Simulation summary

gas-phase reaction [In(SiH3)3]2 → 2 In(SiH3)3 by r2SCAN-D4//PBE0-D3(BJ) (remark: not checked against measurements) => 298 K dissociation enthalpy 81.0 kJ mol⁻¹
the gas-phase reaction [PbEt2]2 → 2 PbEt2 by r2SCAN-D4//PBE0-D3(BJ) (remark: not checked against measurements) => 298 K dissociation enthalpy 50.4 kJ mol⁻¹
gas-phase reaction [V(SH)4]2 → 2 V(SH)4 by r2SCAN-D4//PBE0-D3(BJ) (remark: not checked against measurements; a ground state's spin is unsure) => 298 K dissociation enthalpy 70.1 kJ mol⁻¹
the gas-phase reaction [AlH2Et]2 → 2 AlH2Et by CCSD(T)//PBE0-D3(BJ) (remark: not checked against measurements) => 298 K dissociation enthalpy 147.3 kJ mol⁻¹
gas-phase reaction [Pb(OMe)2]2 → 2 Pb(OMe)2 by r2SCAN-D4//PBE0-D3(BJ) (remark: not checked against measurements) => 298 K dissociation enthalpy 168.8 kJ mol⁻¹
gas-phase reaction [GeBr2]2 → 2 GeBr2 by ωB97M(2)//PBE0-D3(BJ) (remark: not checked against measurements) => 298 K dissociation enthalpy 77.1 kJ mol⁻¹
gas-phase reaction [Nb(OEt)5]2 → 2 Nb(OEt)5 by r2SCAN-D4//PBE0-D3(BJ) (remark: not checked against measurements) => 298 K dissociation enthalpy 135.5 kJ mol⁻¹
gas-phase reaction [GaH2F]2 → 2 GaH2F by ωB97M-V//PBE0-D3(BJ) (remark: not checked against measurements) => 298 K dissociation enthalpy 161.4 kJ mol⁻¹, ΔG_rxn at 298 K and 1 bar 110 kJ mol⁻¹, ΔG_rxn at 500 K and 1 bar 75 kJ mol⁻¹, ΔG_rxn at 700 K and 1 bar 42 kJ mol⁻¹
gas-phase reaction [Ga(NH2)3]2 → 2 Ga(NH2)3 by ωB97M(2)//PBE0-D3(BJ) (remark: not checked against measurements) => 298 K dissociation enthalpy 160.6 kJ mol⁻¹
the gas-phase reaction [GaMe2(OMe)]2 → 2 GaMe2(OMe) by CCSD(T)//PBE0-D3(BJ) (remark: not checked against measurements) => 298 K dissociation enthalpy 192.5 kJ mol⁻¹
gas-phase reaction [BMe2(OMe)]2 → 2 BMe2(OMe) by r2SCAN-D4//PBE0-D3(BJ) (remark: not checked against measurements) => 298 K dissociation enthalpy 19.3 kJ mol⁻¹
the gas-phase reaction [Mg(NHMe)2]2 → 2 Mg(NHMe)2 by ωB97M(2)//PBE0-D3(BJ) (remark: not checked against measurements) => 298 K dissociation enthalpy 254.5 kJ mol⁻¹
the gas-phase reaction [Sc(OH)3]2 → 2 Sc(OH)3 by PBE0-D3(BJ) (remark: not checked against measurements) => 298 K dissociation enthalpy 259.2 kJ mol⁻¹, reaction entropy ΔS_r (298 K, 1 bar) 176 J/(mol K)
gas-phase reaction Sc2(N(CH3)2)6 → 2 Sc(N(CH3)2)3 by r2SCAN-D4//PBE0-D3(BJ) (remark: not checked against measurements) => Δ_dissH(298 K) 240.5 kJ mol⁻¹
the gas-phase reaction Ta2Br10 → 2 TaBr5 by ωB97M-V//PBE0-D3(BJ) (remark: not checked against measurements) => Δ_dissH(298 K) 60.8 kJ mol⁻¹
the gas-phase reaction [AlCl2(OMe)]2 → 2 AlCl2(OMe) by PBE0-D3(BJ) (remark: not checked against measurements) => 298 K dissociation enthalpy 287.6 kJ mol⁻¹, reaction entropy ΔS_r (298 K, 1 bar) 212 J/(mol K)
the gas-phase reaction [In(OH)3]2 → 2 In(OH)3 by PBE0-D3(BJ) (remark: not checked against measurements) => 298 K dissociation enthalpy 195.3 kJ mol⁻¹, reaction entropy ΔS_r (298 K, 1 bar) 159 J/(mol K)
gas-phase reaction [La(SiH3)3]2 → 2 La(SiH3)3 by r2SCAN-D4//PBE0-D3(BJ) (remark: not checked against measurements; a species has a lower, rearranged form) => 298 K dissociation enthalpy 359.3 kJ mol⁻¹
gas-phase reaction [SnF4]2 → 2 SnF4 by ωB97M-V//PBE0-D3(BJ) => 298 K dissociation enthalpy 75.1 kJ mol⁻¹, ΔG_rxn at 298 K and 1 bar 29 kJ mol⁻¹, ΔG_rxn at 500 K and 1 bar -4 kJ mol⁻¹, ΔG_rxn at 700 K and 1 bar -38 kJ mol⁻¹
gas-phase reaction [GaCl2(NMe2)]2 → 2 GaCl2(NMe2) by ωB97M(2)//PBE0-D3(BJ) (remark: not checked against measurements) => 298 K dissociation enthalpy 244.1 kJ mol⁻¹
gas-phase reaction [Cd(OiPr)2]2 → 2 Cd(OiPr)2 by ωB97M(2)//PBE0-D3(BJ) (remark: not checked against measurements) => 298 K dissociation enthalpy 162.0 kJ mol⁻¹
gas-phase reaction [InCl2(OtBu)]2 → 2 InCl2(OtBu) by r2SCAN-D4//PBE0-D3(BJ) (remark: not checked against measurements) => 298 K dissociation enthalpy 251.9 kJ mol⁻¹
gas-phase reaction [GaI3]2 → 2 GaI3 by r2SCAN-D4//PBE0-D3(BJ) => 298 K dissociation enthalpy 68.4 kJ mol⁻¹
gas-phase reaction [In(OtBu)]2 → 2 In(OtBu) by CCSD(T)//PBE0-D3(BJ) (remark: not checked against measurements) => 298 K dissociation enthalpy 151.7 kJ mol⁻¹